Simulation summary

* intermediate of the Cd(OH)(H<sub>2</sub>O)<sub>2</sub>-TeH + HBr reaction (CdTe cluster model, Cd–Te cleavage, in water), 3 further explicit waters, etchant at 1 mol/L, its parts already together, a path on which the metal first binds the new group; at this point: with the bond whole and a new group other than water on the metal: ωB97M-V/SMD//B3LYP-D4 Cd-Te Wiberg bond order (bond to the leaving group) 0.46, intrinsic atomic orbital partial charge on the central cadmium atom 1.35 e, net atomic charge of the leaving Te from IAO population analysis -0.59 e, Cd-Br WBO (newly formed bond) 0.25